- Fe2Co, (010) film, about 8 Å thick ({110} on the underlying cubic axes), with Ru for the outermost Fe: PBE density of states within about 0.2 eV of the Fermi level 1.254 states/eV per atom, spin polarisation near the Fermi level -5.38 %, largest spin moment on one atom 2.344 μB
- SrAl₄, (100) surface slab, about 9 Å thick, with Ba for the outermost Sr: PBE+D4 (remark: doubtful) density of states within about 0.2 eV of the Fermi level 0.444 states/eV per atom
- Si₃C (No. 160): PBEsol density of states within about 0.2 eV of the Fermi level 0.223 states/eV per atom, mean Fermi velocity 8.120 10⁵ m/s
- Tl2PbSnTe4 (C2/m), (100) surface, 14.8 Å film: PBEsol density of states within about 0.2 eV of the Fermi level 0.351 states/eV per atom
- Ag₂NiSn (No. 31), (100) facet, 6.8 Å film: r2SCAN density of states within about 0.2 eV of the Fermi level 0.543 states/eV per atom
- SnSTe (P3m1), sheet, 3 layers: rev-vdW-DF2 density of states within about 0.2 eV of the Fermi level 0.400 states/eV per atom
- Fe₂Si (No. 139), (001) facet, 8.8 Å film: PBEsol density of states within about 0.2 eV of the Fermi level 1.017 states/eV per atom, spin polarisation near the Fermi level -39.44 %, largest spin moment on one atom 2.197 μB
- TiAlC₂ (No. 166), (101̄0) facet, 5.3 Å film: LDA density of states within about 0.2 eV of the Fermi level 0.393 states/eV per atom